Computed values

intermetallic PdIn2 (I4/mcm, tetragonal) by DFT-HSE06 -> volume per atom 20.6 Å^3/atom
Ba3Sc2Cu2O5S2 (I4/mmm) by vdW-DF-C09 (remark: doubtful: it includes the strain energy of another functional's geometry) -> ΔEf -2.73 eV/atom
Ti2NbCN2 (Imm2) by DFT-PBEsol -> volume per atom 9.9 Å^3/atom
lanthanum yttrium carbide LaY3C8 (Immm, orthorhombic) by DFT-HSE06 -> ΔEf -0.26 eV/atom
lanthanum copper phosphide LaCuP (P6_3/mmc, hexagonal), lattice parameters set to LaRhP values by DFT-PBEsol (remark: doubtful: the average over energy may be far from the value at the Fermi level itself, and can even change the other way) -> density of states N(E) averaged over approximately EF ± 0.2 eV 0.829 states/eV per atom
titanium copper antimonide TiCu5Sb (P4/mmm, tetragonal) by PET-OMat-S (machine-learned potential) -> lowest ω_opt(Γ) (< 0 if imaginary) 77.29 cm⁻¹
intermetallic TiNb (Cmmm, orthorhombic) by DFT-PBEsol -> volume per atom 16.8 Å^3/atom
cesium zinc bismuth arsenide CsZn4BiAs2 (P4/mmm, tetragonal), under uniaxial strain of +2% in the [001] direction by DFT-PBEsol (remark: without LO-TO splitting) -> ω_max(Γ) 211 cm⁻¹